compound	symmetry	system	theory	remark	result
cubic Al	Fm-3m	Mn-O pair (Mn on Al's site and interstitial O), supercell with 108 lattice sites	RPBE on rescaled r2SCAN geometries	not checked against measurements; may not be converged with the k-mesh	binding energy (of the most stable configuration found, positive if they attract) 0.026 eV
one niobium atom on free-standing monolayer 1H-WSe₂ with a vacancy of one tungsten and all its six selenium neighbours	-	-	r2SCAN+rVV10	this method missed its lab check; includes a lasting relaxation of the sheet; the empty opening is metastable	binding energy (at its deepest site, against the free atom, positive if bound) 8.23 eV; energy relative to bulk Nb (at its deepest site) -1.47 eV; energy relative to an adatom on the pristine sheet (at its deepest site) -6.53 eV